First-principles data

[r²SCAN+Gutzwiller] hexagonal Li2VMo3N6 (P63/mcm, #193): quasiparticle mass renormalisation m*/m_DFT within the Gutzwiller approximation (GA) = 1.12, single-axis root-mean-square local moment of the most magnetic atom in the Gutzwiller approximation = 1.64 μB
[PBEsol+Gutzwiller] tetragonal Ti8Co2CuC8 (I4/mmm, #139), bands: pbesol: quasiparticle mass renormalisation m*/m_DFT within the Gutzwiller approximation (GA) = 1.19, Sommerfeld constant per mole of formula units from the Gutzwiller method = 24.9 mJ/(mol K²), single-axis root-mean-square local moment of the most magnetic atom in the Gutzwiller approximation = 1.46 μB
[PBEsol+Gutzwiller] orthorhombic Co3Cu5 (Pmmm, #47), bands: pbesol: quasiparticle mass renormalisation m*/m_DFT within the Gutzwiller approximation (GA) = 1.28, Sommerfeld constant per mole of formula units from the Gutzwiller method = 38.5 mJ/(mol K²), single-axis root-mean-square local moment of the most magnetic atom in the Gutzwiller approximation = 1.52 μB
[r²SCAN+Gutzwiller] trigonal TiTa2Co9 (P-3m1, #164): quasiparticle mass renormalisation m*/m_DFT within the Gutzwiller approximation (GA) = 1.19, single-axis root-mean-square local moment of the most magnetic atom in the Gutzwiller approximation = 1.47 μB
[r²SCAN+Gutzwiller] ZrCo5Rh4 (P4/m): quasiparticle mass renormalisation m*/m_DFT within the Gutzwiller approximation (GA) = 1.29, single-axis root-mean-square local moment of the most magnetic atom in the Gutzwiller approximation = 1.55 μB
[PBEsol+Gutzwiller] orthorhombic HfTi2Cr3Ge3 (Amm2, #38), bands: pbesol: quasiparticle mass renormalisation m*/m_DFT within the Gutzwiller approximation (GA) = 1.16, Sommerfeld constant per mole of formula units from the Gutzwiller method = 53.7 mJ/(mol K²), single-axis root-mean-square local moment of the most magnetic atom in the Gutzwiller approximation = 1.91 μB
[PBEsol+Gutzwiller] CrRu4Ga2Al (I4mm): quasiparticle mass renormalisation m*/m_DFT within the Gutzwiller approximation (GA) = 1.10, Sommerfeld constant per mole of formula units from the Gutzwiller method = 10.5 mJ/(mol K²), single-axis root-mean-square local moment of the most magnetic atom in the Gutzwiller approximation = 1.76 μB
[r²SCAN+Gutzwiller] cubic Ti7MnC8 (Fm-3m, #225): quasiparticle mass renormalisation m*/m_DFT within the Gutzwiller approximation (GA) = 1.12, single-axis root-mean-square local moment of the most magnetic atom in the Gutzwiller approximation = 1.79 μB
[r²SCAN+Gutzwiller] orthorhombic Pr4Mn8GeSi3C4 (Pmm2, #25): quasiparticle mass renormalisation m*/m_DFT within the Gutzwiller approximation (GA) = 1.20